Compound & Case & Method & Remark & Result \\
\hline
Rh(111) (clean surface) & reaction MoO2Cl2 → MoOCl2* + O* at a full inhibitor layer of butanethiol (bound by BuSH → C4H9S* + ½ H2; 7.0 per nm²), surface cell area 0.99 nm² & rev-vdW-DF2//r2SCAN+rVV10 & not checked against measurements; an inhibitor lifts off the surface, over an unknown barrier; from a constrained structure, not a true saddle; includes a rearrangement of the surface; its electronic state is in doubt; r2SCAN+rVV10's magnetism here may be an artefact; the inhibitors move aside, over an unknown barrier & E$_{TS}$ relative to the separated reactants 4.99 eV; E$_{a}$ from the adsorbed state 5.41 eV; TS energy on the inhibited surface relative to that on the uninhibited surface, each at its best site 6.07 eV \\
amorphous-like RuO$_{2}$ layer on Ru(0001) with 3.8 surface OH per nm² (modelling Ru's native oxide) & reaction Ru(chd)(CO)3 → Ru(CO)3* + chd* (Ru(chd)(CO)3 = tricarbonyl(1,3-cyclohexadiene)ruthenium), surface cell area 1.57 nm² & RPBE//r2SCAN+rVV10 & r2SCAN+rVV10 missed its lab check on barriers; its electronic state is in doubt; one patch of a glass that a learned potential made; the saddle may be that of another motion & E$_{TS}$ relative to the separated reactants 3.29 eV \\
bare NiSi(010), in the setting Pnma, whose b is the shortest axis & reaction [C4H9S]* + Ru(tmm)(CO)3 → [C4H9S]Ru(tmm)(CO)2* + CO (Ru(tmm)(CO)3 = tricarbonyl(trimethylenemethane)ruthenium) at a full inhibitor layer of butanethiol (bound by BuSH → C4H9S* + H*; 4.4 per nm²), 1.13 nm² cell, gas at 10 Pa & transition-state theory on optB88-vdW//r2SCAN+rVV10 & not checked against measurements; a higher saddle may lie on the way; from a constrained structure, not a true saddle; the slab has a lower form; with estimated vibrations & log10(net TOF / s⁻¹) at 150 °C, without competing reactions -27.6; log10(net TOF / s⁻¹) at 250 °C, without competing reactions -22.9; log10(net TOF / s⁻¹) at 350 °C, without competing reactions -19.6 \\
a-SiO$_{2}$ with an OH site density of 4.1 sites/nm² & reaction O-H* + SiH2I2 → O-SiHI2* + H2 at a full inhibitor layer of (dimethylamino)trimethylsilane (bound by SiMe3(NMe2) + H* → SiC3H9* + C2H7N; 2.8 per nm²), supercell area 1.45 nm², p$_{gas}$ = 10 Pa & transition-state theory on r2SCAN+rVV10 & not checked against measurements; one patch of a glass that a learned potential made; the slab has a lower form; with estimated vibrations & log10(net TOF / s⁻¹) at 250 °C, without competing reactions -18.5; log10(net TOF / s⁻¹) at 400 °C, without competing reactions -14.6; log10(net TOF / s⁻¹) at 550 °C, without competing reactions -12.1 \\
pristine Si–Co–Si trilayer-terminated CoSi$_{2}$(111) & reaction [C4H9S]* + Hf(NMe2)4 → NMe2* + [C4H9S]Hf(NMe2)3 (Hf(NMe2)4 = tetrakis(dimethylamido)hafnium) at a full inhibitor layer of butanethiol (bound by BuSH → C4H9S* + H*; 3.6 per nm²), surface cell area 1.10 nm² & optB88-vdW//r2SCAN+rVV10 & not checked against measurements; a higher saddle may lie on the way; from a constrained structure, not a true saddle; the true top may be higher & E$_{TS}$ relative to the separated reactants 2.50 eV; E$_{a}$ from the adsorbed state 3.62 eV \\
bare Cu(100) & MoCl5 adsorbed on a full inhibitor layer of aniline (bound by aniline → C6H6N* + ½ H2; 3.9 per nm²), 1.01 nm² cell & r2SCAN+rVV10 & it binds more strongly between the inhibitors; the adsorbed precursor is ionized, so this holds only at about one per cell & d(Cl_mol···H_inh), shortest 2.68 Å; precursor Mo height above the top non-hydrogen atom of the undisturbed layer 1.5 Å; q$_{Bader}$ of the adsorbed molecule -0.60 e \\
W(110), with half a layer of O in threefold hollows (2×1) & reaction [C6H6N]* + Ru(EtCp)2 → EtCp* + [C6H6N]Ru(EtCp) (Ru(EtCp)2 = bis(ethylcyclopentadienyl)ruthenium) at a full inhibitor layer of aniline (bound by aniline → C6H6N* + ½ H2; 3.5 per nm²), less one molecule per cell,, 1.70 nm² cell & optB88-vdW//r2SCAN+rVV10 & not checked against measurements; a lower path may exist; an inhibitor lifts off the surface, over an unknown barrier; from a constrained structure, not a true saddle & E$_{TS}$ relative to the separated reactants 2.23 eV; E$_{a}$ from the adsorbed state 3.62 eV \\
Ru(0001) (clean surface) & reaction Hf(NMe2)4 → C8H23HfN4* + H* (by C-H scission; Hf(NMe2)4 = tetrakis(dimethylamido)hafnium) at a full inhibitor layer of phenol (bound by phenol → C6H5O* + ½ H2; 2.5 per nm²), less one molecule per cell,, surface cell area 1.57 nm² & r2SCAN+rVV10 & not checked against measurements & final-state energy with products adsorbed, relative to reactants at infinite separation -1.47 eV \\
wurtzite CoO(0001) with 5.7 bridging OH per nm² (a model of cobalt's native oxide) & reaction O-H* + Ru(tmm)(CO)3 → O-Ru(CO)3(tmm·H)* (Ru(tmm)(CO)3 = tricarbonyl(trimethylenemethane)ruthenium) at a full inhibitor layer of 3-hexyne (bound by hexyne + H* → C6H11*; 2.8 per nm²), less one molecule per cell,, 1.40 nm² cell, gas at 10 Pa & transition-state theory on optB88-vdW//r2SCAN+rVV10 & not checked against measurements; this method nearly closes the oxide's gap; with estimated vibrations & common logarithm of the forward reaction rate coefficient (per second, from the adsorbed state) at 250 °C 1.0 \\
clean C54-TiSi$_{2}$(001) & reaction C4H7O* + H2O → butanal + OH* at a full inhibitor layer of butanal (bound by butanal → C4H7O* + H*; 3.8 per nm²), surface cell area 1.57 nm² & RPBE//r2SCAN+rVV10 & r2SCAN+rVV10 missed its lab check on layers' densities and losses; the saddle covers only part of the step; the slab has a lower form & E$_{a}$ from the adsorbed state 0.26 eV; E$_{TS}$ relative to the separated reactants 0.18 eV \\
hydroxyl-covered (-111) face of monoclinic-phase HfO$_{2}$ with 2.3 singly coordinated and 2.3 bridging OH species per nm² & reaction O-[C3H9Si]* + MoO2Cl2 → O-MoO2Cl* + [C3H9Si]Cl at a full inhibitor layer of (dimethylamino)trimethylsilane (bound by SiMe3(NMe2) + H* → SiC3H9* + C2H7N; 3.1 per nm²), supercell area 1.31 nm², p$_{gas}$ = 10 Pa & transition-state theory on optB88-vdW//r2SCAN+rVV10 & not checked against measurements; an unconfirmed saddle; with estimated vibrations & log10(net TOF / s⁻¹) at 250 °C, without competing reactions -7.3; log10(net TOF / s⁻¹) at 400 °C, without competing reactions -6.1; log10(net TOF / s⁻¹) at 550 °C, without competing reactions -5.2 \\
hydroxylated hexagonal La2O3(0001), with 10.0 OH per nm² & reaction O-H* + Ru(dmbd)(CO)3 → O-Ru(CO)3(dmbd·H)* (Ru(dmbd)(CO)3 = tricarbonyl(2,3-dimethylbutadiene)ruthenium), 1.20 nm² cell & r2SCAN+rVV10 & this method missed its lab check on barriers; a lower path may exist; other bonds change too; the slab has a lower form; the surface has many forms, and lower ones may exist & E$_{a}$ from the adsorbed state 1.72 eV; E$_{TS}$ relative to the separated reactants 0.88 eV \\
amorphous WO$_{3}$ with an OH density of 4.1 nm⁻², as a model of native W oxide & reaction C2H5O* + H2O → EtOH + OH* at a full inhibitor layer of ethanol (bound by EtOH + OH* → C2H5O* + H2O; 3.4 per nm²), supercell area 1.46 nm², p$_{gas}$ = 10 Pa & transition-state theory on rev-vdW-DF2//r2SCAN+rVV10 & r2SCAN+rVV10 missed its lab check on layers' densities and losses; a lower path may exist; one patch of a glass that a learned potential made; the loss may only thin the layer & log10(net TOF / s⁻¹) at 150 °C, without competing reactions -7.7; log10(net TOF / s⁻¹) at 250 °C, without competing reactions -5.6; log10(net TOF / s⁻¹) at 350 °C, without competing reactions -4.2; log10(net TOF / s⁻¹) at 450 °C, without competing reactions -3.1 \\
bare Pt(111) & reaction Ru(tmm)(CO)3 → C7H5O3Ru* + H* (by C-H scission; Ru(tmm)(CO)3 = tricarbonyl(trimethylenemethane)ruthenium) at a full inhibitor layer of butylphosphonic acid (bound by BuPO3H2 → PC4H10O3* + ½ H2; 4.8 per nm²), 1.67 nm² cell, gas at 10 Pa & transition-state theory on optB88-vdW//r2SCAN+rVV10 & not checked against measurements; from a constrained structure, not a true saddle; with estimated vibrations & common logarithm of the forward reaction rate coefficient (per second, from the adsorbed state) at 250 °C -43.5 \\
bare TiN(100) & reaction TiI4 → TiI3* + I* at a full inhibitor layer of butanethiol (bound by BuSH → C4H9S* + ½ H2; 5.6 per nm²), less one molecule per cell,, 1.78 nm² cell & optB88-vdW//r2SCAN+rVV10 & not checked against measurements; the inhibitors move aside, over an unknown barrier; the reference layer relaxed to a lower form & E$_{TS}$ relative to the separated reactants 0.68 eV; E$_{a}$ from the adsorbed state 1.41 eV; TS energy on the inhibited surface relative to that on the uninhibited surface, each at its best site 3.98 eV; final-state energy with products adsorbed, relative to reactants at infinite separation 0.19 eV \\
bare Ru(0001) versus β-Si3N4(0001) with 6.0 OH and 6.0 NH per nm² & initial uptake of (benzene)(1,3-cyclohexadiene)ruthenium with no inhibitor, precursor at 10 Pa & transition-state theory on r2SCAN+rVV10 (no better than guessing on published processes) & this method missed its lab check on sticking probabilities; first steps on ideal surfaces, not a film's selectivity; the limits are for a further step that takes 1 s or no time; the slab has a lower form; this approach missed its lab check on selectivity; uptake on Ru(0001) may be too high; uptake on hydroxylated Si3N4 may be too low & lower bound of log10 of the Ru(0001)-to-hydroxylated-Si$_{3}$N$_{4}$ uptake-rate ratio at 150 °C 7.5; lower bound of log10 of the Ru(0001)-to-hydroxylated-Si$_{3}$N$_{4}$ uptake-rate ratio at 250 °C 7.1; lower bound of log10 of the Ru(0001)-to-hydroxylated-Si$_{3}$N$_{4}$ uptake-rate ratio at 350 °C 6.9; upper limit of log10 of the uptake rate on Ru(0001) over that on hydroxylated Si$_{3}$N$_{4}$ at 150 °C 18.4; upper limit of log10 of the uptake rate on Ru(0001) over that on hydroxylated Si$_{3}$N$_{4}$ at 250 °C 18.5; upper limit of log10 of the uptake rate on Ru(0001) over that on hydroxylated Si$_{3}$N$_{4}$ at 350 °C 18.6 \\